DFT results

crystal, system, theory, remark, result
gaseous GeEt3Cl⁺, "doublet, cation of: chlorotriethylgermane", ωB97X-D3(BJ), -, vibrational zero-point energy 5.361 eV
gaseous W(NtBu)(NMe2)⁻, "triplet, anion of: (tert-butylimido)(dimethylamido)tungsten", ωB97X-D3(BJ), a ground state's spin is unsure, vibrational zero-point energy 5.630 eV
gaseous SnMeI3⁻, "doublet, anion of: triiodo(methyl)tin", ωB97X-D3(BJ), -, vibrational zero-point energy 1.022 eV; lowest harmonic wavenumber ν̃_min 15 cm-1; highest harmonic frequency ω_max 3171 cm-1
gaseous AlMe2(NCO)⁻, "doublet, anion of: (isocyanato)dimethylaluminium", ωB97X-D3(BJ), -, vibrational zero-point energy 2.275 eV